Computed values

BaPbO2 (001) (C2/c, #15) was studied in r2SCAN meta-GGA, where its ionization potential (IP) equals 3.25 eV.
Mg4Zn3O7 (110) (I4/mmm, #139) was studied in r2SCAN meta-GGA, where its ionization potential (IP) equals 4.75 eV.
Within r²SCAN+rVV10, CsBiTe2 (10-14) (R-3m, #166) is found to have an ionization potential (IP) of 4.46 eV.
Within r²SCAN+rVV10, La3Zn3As3N2 (012) (Pmmn, #59) is found to have an ionization potential (IP) of 3.56 eV.
Within r2SCAN meta-GGA, the (110) surface of NiFe2O4 (P4122) is found to have an ionization potential (IP) of 5.10 eV.
Within r²SCAN+rVV10, the (010) surface of Lu2HfSnS6 (Pmc21) is found to have an ionization potential (IP) of 5.99 eV.
BaSrPdTiO6 (110) (F-43m, #216) was studied in r2SCAN meta-GGA, where its ionization potential (IP) equals 6.03 eV.
RbAlP2 (001) (P2_12_12_1, #19) was studied in r2SCAN meta-GGA, where its ionization potential (IP) equals 1.74 eV.
Ga2GeO5 (10-1) (C2/c, #15) was studied in r2SCAN meta-GGA, where its ionization potential (IP) equals 7.37 eV.
CaO3 (100) (Aea2, #41) was studied in r²SCAN+rVV10, where its ionization potential (IP) equals 4.88 eV.
PbTi2O6 (10-11) (P-31m, #162) was studied in r²SCAN+rVV10, where its ionization potential (IP) equals 7.68 eV.
Within r2SCAN meta-GGA, the (010) facet of aluminum selenide (Al2Se3) (Cc, #9) is found to have an ionization potential (IP) of 5.95 eV.
The (103) surface of La2FeO4 (I4/mmm) was studied in r2SCAN meta-GGA, where its ionization potential (IP) equals 4.23 eV.
BaLu2O4 (130) (Cmcm, #63) was studied in r2SCAN meta-GGA, where its ionization potential (IP) equals 4.08 eV.
Within r²SCAN+rVV10, the (20-1) surface of NbOI3 (C2) is found to have an ionization potential (IP) of 5.92 eV.
Within r²SCAN+rVV10, the (102) surface of Mg2HgZnSe4 (I-42m) is found to have an ionization potential (IP) of 6.14 eV.
Within r²SCAN+U, the (311) facet of cobalt(II,III) oxide (Co3O4) (Fd-3m, #227) is found to have an ionization potential (IP) of 5.84 eV.
Within r²SCAN+rVV10, 2H-vanadium diselenide (0001) is found to have an ionization potential (IP) of 5.86 eV.
Within r2SCAN meta-GGA, Ho2W3O12 (01-12) (R-3c, #167) (remark: 4f levels left out) is found to have an ionization potential (IP) of 8.32 eV.
Within r2SCAN meta-GGA, the (100) surface of Rb2AgTaO4 (P4/mmm) is found to have an ionization potential (IP) of 3.06 eV.
Within r²SCAN+rVV10, IrAsSe (110) (Pmn2_1, #31) is found to have an ionization potential (IP) of 5.16 eV.
Within r2SCAN meta-GGA, HfTa2ON4 (001) (Cmcm, #63) is found to have an ionization potential (IP) of 5.11 eV.
Within r²SCAN+rVV10, ErGeSe3 (0001) (R-3, #148) (remark: 4f levels left out) is found to have an ionization potential (IP) of 6.52 eV.
The (001) surface of Ge12Sb (C2/m) was studied in r²SCAN+rVV10, where its ionization potential (IP) equals 4.67 eV.
Within r2SCAN meta-GGA, Sc2GeO5 (010) (P-1, #2) is found to have an ionization potential (IP) of 6.81 eV.
CsScO2 (0001) (R-3m, #166) was studied in r²SCAN+rVV10, where its ionization potential (IP) equals 1.97 eV.
Within r2SCAN meta-GGA, BiSbO3 (010) (P2_1/c, #14) is found to have an ionization potential (IP) of 5.51 eV.
CoBO3 (10-14) (R-3c, #167) (non-spin-polarized) was studied in r2SCAN meta-GGA, where its ionization potential (IP) equals 6.97 eV.
Within r2SCAN meta-GGA, InGa2N3 (010) (Cmc2_1, #36) is found to have an ionization potential (IP) of 5.61 eV.
Within r2SCAN meta-GGA, the (111) surface of Lu2Zr2O7 (C2/m) is found to have an ionization potential (IP) of 6.33 eV.
The (010) surface of HfV2O7 (C2/c) was studied in r2SCAN meta-GGA, where its ionization potential (IP) equals 7.91 eV.
Within r²SCAN+rVV10, the (0001) surface of Cs4Hf5O12 (P-3m1) is found to have an ionization potential (IP) of 4.15 eV.